Calculated properties

r2SCAN+rVV10 run on clean p(2×2)-reconstructed Si(100) surface with asymmetric (buckled) dimers after uptake of 3.4 N atoms/nm², A = 1.18 nm² per surface cell (remark: a rebuilt layer, which a real surface needn't reach; from a provisional projection) finished: mean ICOHP of the intact back bonds to Si before the modification (surface Si bonded to 1 N of the added atoms) = -5.28 eV, mean ICOHP of the intact back bonds to Si after the modification (surface Si bonded to 1 N of the added atoms) = -5.41 eV